Calculated properties

Task: estimate the r²SCAN result for Cl6Cs2Pb (space group #164).
Answer: theoretical band gap 1.7 eV

Q: What does r²SCAN give for AgCa2GaN (001) (space group #11) (7.4-Å-thick slab)?
A: The work function is 2.4 eV.

Task: estimate the r²SCAN result for a zirconium-on-hafnium substitution (Zr_{Hf}) in AsHf2P (space group #166) (on 1 of 32 sublattice sites).
Answer: lattice constant a 3.741 Å, lattice constant c 18.60 Å, mean distance from the doped site to its 6 nearest neighbours 2.679 Å and change in volume per atom 0.102 %

Task: estimate the HSE06 result for Al5PRu6 (001) (space group #71) (12.5-Å-thick slab) (remark: doubtful: it includes the strain energy of another functional's geometry).
Answer: surface energy 2.6 J/m²

Task: estimate the HISS result for OSiY (space group #166).
Answer: theoretical band gap 1.3 eV

Q: What does PBEsol give for a tin-on-gallium substitution (Sn_{Ga}) (next to 6 Ga and 6 Ti) in Ga2N2TaTi3 (space group #156) (on 1 of 8 sublattice sites)?
A: The density of states within about 0.4 eV of the Fermi level is 0.454 states/eV per atom.

Q: What does SevenNet-l3i5 (machine-learned potential) give for LiCrSe2 (space group R-3m)?
A: The elastic constant C44 is 17.98 GPa, the Poisson's ratio (Hill average) is 0.288, the longitudinal speed of sound in a polycrystal is 3.977 km/s, the transverse speed of sound in a polycrystal is 2.170 km/s and the elastic Debye temperature is 271.2 K.

Q: What does r²SCAN give for the neutral boron vacancy (V_{B}) (site 1 of 3) in B3Ti2 (space group #63) (50-atom supercell, B-rich conditions)?
A: The formation energy is 3.7 eV.